Simulation summary

TiPdNiGa (F-43m) by PBEsol → bulk modulus 180 GPa
Li2 S4 Sn1 Zn1 (No. 121) by PBEsol → bulk modulus 45 GPa
YScPdZn (Amm2) by PBEsol → bulk modulus 82 GPa
Mn3 Ni1 (No. 221) by PET-OMAD-S (machine-learned potential) → bulk modulus 283 GPa
As2 Sr1 (No. 11) by PBEsol → bulk modulus 46 GPa
Cd1 Hg6 S7 (No. 160) by SevenNet-0 (machine-learned potential) → bulk modulus 46 GPa
Ca1 La2 Se3 (No. 164) by HSE06 → bulk modulus 63 GPa
ordered Cd0.4Hg0.2Zn0.4Te (No. 160) by PBEsol → bulk modulus 44 GPa
Mo1 Si4 Ti1 W2 (No. 6) by MACE-MPA-0 (machine-learned potential) → bulk modulus 199 GPa
La1 Li1 O6 Sn2 (No. 146) by SevenNet-0+D3(BJ) (machine-learned potential) → bulk modulus 130 GPa
Be1 I4 Zn1 (No. 23) by rVV10 → bulk modulus 12 GPa
Ac1 Na1 Pb2 S3 Se1 (No. 71) by PBEsol → bulk modulus 52 GPa